Formula & Space group & Functional & Size of the As NMR quadrupolar coupling C_Q [MHz] & Highest As NQR frequency [MHz] & V_zz at the Te nucleus [×10²¹ V/m²] & η of the EFG at Te \\
\hline
Mn2AsTe & P-6m2 & r²SCAN & 25.8 & 12.9 & 9.12 & 0.72 \\